Computed values

Na6CS (Pmmm) / GGA-PBEsol / density of states within about 0.2 eV of the Fermi level: 0.304 states/eV per atom
GeScInSe4 (No. 119), +1% (001) biaxial strain / DFT-LDA / density of states within about 0.2 eV of the Fermi level: 0.229 states/eV per atom
Mo2Rh3 (No. 164) / DFT-LDA / density of states within about 0.2 eV of the Fermi level: 1.318 states/eV per atom
TiWCP (No. 160), +2.4% (10-10) biaxial strain / GGA-PBEsol / density of states within about 0.2 eV of the Fermi level: 0.555 states/eV per atom / mean Fermi velocity: 3.731 10⁵ m/s / energy relative to the unstrained cell: 18.39 meV/atom / mean in-plane stress, positive in tension: 9.331 GPa
CuPt (P-6m2) / WC / density of states within about 0.2 eV of the Fermi level: 0.403 states/eV per atom / mean Fermi velocity: 7.729 10⁵ m/s / Drude plasma energy (mean over directions): 7.027 eV / Drude plasma energy (in the basal plane): 7.780 eV / Drude plasma energy (along c): 5.204 eV / resistivity times mean free path, ρλ (mean over directions): 8.030 10⁻¹⁶ Ω m²
Mn3Co3In2 (No. 115) / GGA-PBEsol / density of states within about 0.2 eV of the Fermi level: 0.732 states/eV per atom / largest spin moment on one atom: 3.192 μB
NbReS2Se2 (No. 187), +1.5% (0001) biaxial strain / r2SCAN+rVV10 / density of states within about 0.2 eV of the Fermi level: 0.666 states/eV per atom
NiAs-type VP (No. 194) / WC / density of states within about 0.2 eV of the Fermi level: 0.644 states/eV per atom
Ag4CuAl5 (P-6m2) / r2SCAN+rVV10 / density of states within about 0.2 eV of the Fermi level: 0.216 states/eV per atom
LuYNi4Si4 (C2/m), +1.5% biaxial strain in the (001) plane / WC / density of states within about 0.2 eV of the Fermi level: 0.628 states/eV per atom
IrPt3Ge4 (Pm), on the lattice of IrPt3Si4 / GGA-PBE / density of states within about 0.2 eV of the Fermi level: 0.253 states/eV per atom
Hf5Al2C3 (No. 166), uniaxially strained by -1.2% along [11-20] / GGA-PBE (remark: doubtful) / density of states within about 0.2 eV of the Fermi level: 0.247 states/eV per atom
FeMn (No. 123) / GGA-PBE (remark: doubtful) / density of states within about 0.2 eV of the Fermi level: 1.433 states/eV per atom / mean Fermi velocity: 3.270 10⁵ m/s
Bi2RuFeO6 (R3) / vdW-DF-C09 (remark: not the ground state) / density of states within about 0.2 eV of the Fermi level: 0.632 states/eV per atom / spin polarisation near the Fermi level: 27.16 % / largest spin moment on one atom: 3.571 μB
WMo2ReSe8, sheet / optB86b-vdW / density of states within about 0.2 eV of the Fermi level: 0.410 states/eV per atom
LiAg2Ge (Fm-3m) / PBEsol+D3(BJ) / density of states within about 0.2 eV of the Fermi level: 0.254 states/eV per atom / mean Fermi velocity: 9.833 10⁵ m/s